Simulation summary

Formula; Space group; Method; Electronic density of states at the Fermi level N(EF) [per eV per atom]
Al₄InNi₅; No. 123; DFT-r2SCAN; 0.42
LaCa₂SrS₄; No. 10; DFT-r2SCAN; 0.26
Pb₃Th₅; No. 193; DFT-r2SCAN; 0.63
PdYLa; No. 14; DFT-r2SCAN; 0.94
InRhBa₂N; No. 123; r2SCAN+rVV10; 0.59
Al₅Zn₂Hf; No. 12; DFT-r2SCAN; 0.31
Sc₂LaS₄; No. 63; DFT-r2SCAN; 0.33
In₃Fr₂; No. 139; DFT-r2SCAN; 0.064
MgSc₂SiC; No. 123; DFT-r2SCAN; 0.089
Bi₄Au₂Pt; No. 65; r2SCAN+rVV10; 0.43
ZnRhBa; No. 187; DFT-r2SCAN; 0.35
PtPd₆Ta₂; No. 12; DFT-r2SCAN; 0.48
CoZn3; I4/mmm; DFT-r2SCAN; 0.14
Sn₃AgK₂S₈; No. 160; r2SCAN+rVV10; 0.14
MgLa₄; No. 166; DFT-r2SCAN; 1.48
SnZr₄C₂S; No. 187; DFT-r2SCAN; 0.38
SnLa₂Te₅; No. 55; r2SCAN+rVV10; 0.33
Ga₂CrU; No. 11; DFT-r2SCAN; 0.34
Co₄VGe₂; No. 166; DFT-r2SCAN; 0.50
AlGa₂Y₂; No. 127; DFT-r2SCAN; 0.54
IrRh₄Ni₅; No. 12; DFT-r2SCAN; 1.05
Zn₉NiMn₂; No. 2; DFT-r2SCAN; 0.31
CaSr₁₀; No. 12; DFT-r2SCAN; 0.69
W₆BaO₁₈; No. 12; r2SCAN+U; 0.11
NdRuSi; P4/nmm; DFT-r2SCAN; 0.69
Pd₃Sr₂Sb₂As; No. 71; DFT-r2SCAN; 0.29
Be₈RhTa₃; No. 156; DFT-r2SCAN; 0.34
ScPd6Ga2; C2/m; DFT-r2SCAN; 0.39
RhRu₄V₅; No. 123; DFT-r2SCAN; 0.96
Al₃Ir₂FeZrHf₂; No. 8; DFT-r2SCAN; 0.48
Sn₂Zn₂Ba; No. 129; DFT-r2SCAN; 0.25
Au₃Mg₂Ba; No. 63; DFT-r2SCAN; 0.43